DFT results

Within HSE06@PBE, the (101) surface of KAlTe2 in I4/mcm (8.0 Å film) is found to have a computed smallest direct gap of 2.893 eV.
Mg2SSe in #156 was studied in HSE, where its computed smallest direct gap equals 3.659 eV.
Within HSE03, ZnCaO2 in #166 is found to have a computed smallest direct gap of 3.701 eV.
A (110) film of BP (about 11 Å thick) was studied in DFT-LDA, where its computed smallest direct gap equals 1.019 eV.
Within r²SCAN, the (010) surface of PtPdSe4 in P21/c (11.8 Å film) is found to have a computed smallest direct gap of 0.524 eV.
SnGe4STe4 in #160 was studied in GGA-PBEsol, where its computed smallest direct gap equals 0.420 eV.
Within DFT-LDA, a 2D sheet of Bi3Tl2Pt4I3 in #8 (layer number N = 1) is found to have a computed smallest direct gap of 1.198 eV.
Within GGA-PBEsol, the (11-20) surface of Ga2AlAsSb2 in P3m1 (4.2 Å film) is found to have a computed smallest direct gap of 1.449 eV.